At the r2SCAN meta-GGA level, a (110)-oriented slab of Mn$_3$MoTi$_2$ (about 8 Å thick, with cobalt in place of the outermost manganese) shows a DOS near E$_F$ (about ±0.2 eV) of 0.637 states/eV per atom.
At the HSE06 hybrid DFT level, the (11-20) facet of VTiZr$_2$N$_4$ (R3m, No. 160) (slab thickness = 7.7 Å) shows a DOS near E$_F$ (about ±0.2 eV) of 0.329 states/eV per atom.
According to HSE12s, SnAu$_3$Pd$_4$ (I4/mmm, No. 139) has a DOS near E$_F$ (about ±0.2 eV) of 0.285 states/eV per atom.
At the r²SCAN+D3(BJ) level, the (11-20) facet of BiSnSc$_4$N$_2$ (P-6m2, No. 187) (slab thickness = 5.0 Å) shows a DOS near E$_F$ (about ±0.2 eV) of 0.855 states/eV per atom.
At the r²SCAN+SOC level, the (0 0 1) facet of WTi$_3$ (Cmcm, No. 63) (slab thickness = 6.6 Å) shows a DOS near E$_F$ (about ±0.2 eV) of 1.506 states/eV per atom.
According to HISS, a (010)-oriented slab of CoPtGe (~9 Å thick, indexed on the ordered crystal's axes) has a DOS near E$_F$ (about ±0.2 eV) of 0.412 states/eV per atom.
According to MVS, a (111)-oriented slab of Sn$_3$Yb (about 11 Å thick, with germanium in place of the outermost tin) has a DOS near E$_F$ (about ±0.2 eV) of 0.424 states/eV per atom.
At the DFT (PBEsol) level, the (11-20) facet of CrB$_2$ (R-3m, No. 166) (slab thickness = 8.7 Å) shows a DOS near E$_F$ (about ±0.2 eV) of 0.500 states/eV per atom, a spin polarization near E$_F$ of -0.65 % and a largest local magnetic moment (spin contribution) of 0.892 Bohr magnetons.
At the rev-vdW-DF2 level, the (1 0 0) facet of CuSr$_2$ (I4/mmm, No. 139) (slab thickness = 9.5 Å) shows a DOS near E$_F$ (about ±0.2 eV) of 0.950 states/eV per atom.
According to r²SCAN+D3(BJ), an isolated sheet of MoNbS$_4$ (Pmmn, No. 59) (1L nanosheet) has a DOS near E$_F$ (about ±0.2 eV) of 0.430 states/eV per atom.
According to r2SCAN meta-GGA, a (010)-oriented slab of RhMo$_2$Ta$_3$ (roughly 13 Å in thickness, a {110} face of the cubic parent, outermost molybdenum substituted with chromium) has a DOS near E$_F$ (about ±0.2 eV) of 0.633 states/eV per atom, a spin polarization near E$_F$ of -26.90 % and a largest local magnetic moment (spin contribution) of 2.284 Bohr magnetons.
According to HSE06 hybrid DFT, the (0 0 1) facet of Hf$_5$C$_4$N (I4/m, No. 87) (slab thickness = 9.2 Å) has a DOS near E$_F$ (about ±0.2 eV) of 0.123 states/eV per atom.
At the DFT (PBEsol) level, Ti$_4$C$_2$SSe (P-6m2, No. 187) shows a DOS near E$_F$ (about ±0.2 eV) of 0.266 states/eV per atom, a polycrystalline shear modulus in the Voigt-Reuss-Hill approximation of 138.4 GPa, a Young's modulus E in the Hill approximation of 332.8 GPa, an elastic modulus C$_{11}$ of 343.3 GPa, an elastic modulus C$_{12}$ of 96.98 GPa and an elastic modulus C$_{13}$ of 109.2 GPa.
According to HSEsol, the (101) surface of Hf4InSn (P4/mcc) (4.3 Å film) has a DOS near E$_F$ (about ±0.2 eV) of 0.920 states/eV per atom.
According to r2SCAN meta-GGA, the (11-20) facet of Al$_2$CuNi$_2$ (R3m, No. 160) (slab thickness = 8.0 Å) has a DOS near E$_F$ (about ±0.2 eV) of 0.536 states/eV per atom.
According to DFT-LDA, the (0001) surface of Ni3S2 (R32) (4.7 Å film) has a DOS near E$_F$ (about ±0.2 eV) of 1.237 states/eV per atom.
At the MS1 level, the (1 0 0) facet of Al$_3$Nb$_2$ (C2/m, No. 12) (slab thickness = 3.5 Å) shows a DOS near E$_F$ (about ±0.2 eV) of 0.656 states/eV per atom.
At the DFT (PBEsol) level, a (100) film of Lu2Ni2In (about 7 Å thick, with Y for the outermost Lu) shows a DOS near E$_F$ (about ±0.2 eV) of 0.768 states/eV per atom.
At the vdW-DF level, a (110) film of LaYRuCu (about 7 Å thick, with Au for the outermost Cu) shows a DOS near E$_F$ (about ±0.2 eV) of 0.627 states/eV per atom.
At the r²SCAN+SOC level, Cu$_4$Ru$_2$La$_3$ (C2/m, No. 12) shows a DOS near E$_F$ (about ±0.2 eV) of 0.600 states/eV per atom.
At the SOGGA level, the (0 1 0) facet of Al$_2$NiPd$_6$ (Fmmm, No. 69) (slab thickness = 10.3 Å) shows a DOS near E$_F$ (about ±0.2 eV) of 0.742 states/eV per atom.
At the DFT (PBEsol) level, the (1 0 0) facet of BiMgCa (I4/mmm, No. 139) (slab thickness = 9.0 Å) shows a DOS near E$_F$ (about ±0.2 eV) of 0.366 states/eV per atom.
At the r2SCAN meta-GGA level, NiZrGe (P4/nmm, No. 129) shows a DOS near E$_F$ (about ±0.2 eV) of 0.487 states/eV per atom.
According to r2SCAN meta-GGA, the (0 1 0) facet of Mo$_6$WNb$_3$ (P2$_1$/m, No. 11) (slab thickness = 8.9 Å) has a DOS near E$_F$ (about ±0.2 eV) of 0.736 states/eV per atom.